Simulation summary

Task: estimate the r²SCAN result for Y2MnRuSi2 (space group P-4m2).
Answer: mean net atomic charge of Y from Bader analysis 1.52 e, mean net atomic charge of Mn from Bader analysis 0.41 e, mean net atomic charge of Ru from Bader analysis -1.04 e and mean net atomic charge of Si from Bader analysis -1.21 e

Task: estimate the r²SCAN result for Pt8Ge (space group I4/mmm).
Answer: mean net atomic charge of Pt from Bader analysis -0.11 e and mean net atomic charge of Ge from Bader analysis 0.86 e

Task: estimate the r2SCAN+U result for Na2MnGeO4 (space group Pc).
Answer: mean net atomic charge of Na from Bader analysis 0.87 e, mean net atomic charge of Mn from Bader analysis 1.47 e, mean net atomic charge of Ge from Bader analysis 2.41 e and mean net atomic charge of O from Bader analysis -1.41 e

Q: What does r²SCAN give for Au2PdIn (space group F-43m)?
A: The mean net atomic charge of Au from Bader analysis is -0.32 e, the mean net atomic charge of Pd from Bader analysis is -0.24 e and the mean net atomic charge of In from Bader analysis is 0.88 e.